- BaB4O7 in Pnma, #62: DFT-r2SCAN √⟨u²⟩ per Cartesian component for Ba at 298 K 0.070 Å, √⟨u²⟩ per Cartesian component for B at 298 K 0.059 Å, √⟨u²⟩ per Cartesian component for O at 298 K 0.064 Å
- EuCo2Si2 in I4/mmm: DFT-PBEsol electrical resistivity along the a axis at room temperature 17 μΩ·cm, ρ (I ∥ c) at room temperature 8.1 μΩ·cm